Computed values

formula & space group & system & theory & remark & defect formation energy [eV] \\
\hline
I4LiNa3 & P-43m, no. 215 & neutral Li monovacancy, relative to the pure elements, supercell of 32 atoms & PET-OMat-S (machine-learned potential) & - & 3.0 \\
Al5GaSb6 & P3m1, no. 156 & neutral Sb interstitial, relative to the pure elements, supercell of 36 atoms & SCAN & doubtful: it includes the strain energy of another functional's geometry & 3.2 \\